Simulation summary

Q: What does detailed balance with unit sticking on optB88-vdW//rev-vdW-DF2 give for the HN(CH<sub>3</sub>)<sub>2</sub> adsorbate on Mo(111) (remark: the same calculation in rev-vdW-DF2 missed its lab check on binding energies)?
A: The log10 of the rate constant for desorption in s⁻¹ at 200 °C is 2.7, the log10 of the rate constant for desorption in s⁻¹ at 300 °C is 5.0 and the log10 of the rate constant for desorption in s⁻¹ at 400 °C is 6.6.

Q: What does detailed balance with unit sticking on r²SCAN+rVV10//rev-vdW-DF2 give for the SiO adsorbate on Ru(10-15) (remark: the same calculation in rev-vdW-DF2 missed its lab check on binding energies)?
A: The log10 of the rate constant for desorption in s⁻¹ at 200 °C is -34.0, the log10 of the rate constant for desorption in s⁻¹ at 300 °C is -25.2 and the log10 of the rate constant for desorption in s⁻¹ at 400 °C is -19.0.

Task: estimate the detailed balance with unit sticking on rev-vdW-DF2 result for Ni(iPr-amd)2 adsorbed on Si-terminated NiSi2(111) (iPr-amd: N,N'-diisopropylacetamidinate) (remark: this method missed its lab check on binding energies).
Answer: log10 of the rate constant for desorption in s⁻¹ at 200 °C -11.0, log10 of the rate constant for desorption in s⁻¹ at 300 °C -5.3 and log10 of the rate constant for desorption in s⁻¹ at 400 °C -1.4

Task: estimate the detailed balance with unit sticking on r²SCAN+rVV10//rev-vdW-DF2 result for CpH adsorbed on Si-terminated MnP-type RhSi(011) (axes b < a < c) (remark: the same calculation in rev-vdW-DF2 missed its lab check on binding energies).
Answer: log10 of the rate constant for desorption in s⁻¹ at 200 °C -2.1, log10 of the rate constant for desorption in s⁻¹ at 300 °C 1.4 and log10 of the rate constant for desorption in s⁻¹ at 400 °C 3.9